DFT results

With DFT-r2SCAN, we obtain for a hole trapped by its own lattice distortion in cristobalite-type germanium dioxide [#92] an energy gain upon self-trapping of 0.70 eV, a level position above the VBM of 2.06 eV, a structural distortion energy ΔE$_{dist}$ of 1.36 eV and a hopping barrier of 0.16 eV.